DFT results

With WC, we obtain for 3C-SiC (F-43m) (+2.4% uniaxial strain along [110]) a calculated bandgap energy of 1.05 eV. Experiment gives unstrained SiC (3C, F-43m) a band gap of 2.36 eV (300 K).
With DFT-LDA, we obtain for B1 CaSe (at 2 GPa) a calculated bandgap energy of 1.72 eV. Experiment gives CaSe (NaCl structure, Fm-3m) at ambient pressure a band gap of 3.85 eV (2 K, indirect, X-Gamma).